Simulation summary

formula & symmetry & method & mean Bader basin volume (C) [Å³] & mean Bader basin volume (H) [Å³] & mean Bader basin volume (O) [Å³] & mean Bader basin volume (Br) [Å³] & mean Bader basin volume (F) [Å³] \\
\hline
C18H16BrFO2 & P1 & r2SCAN+rVV10 & 10.0 & 6.4 & 15.8 & 37.3 & 15.8 \\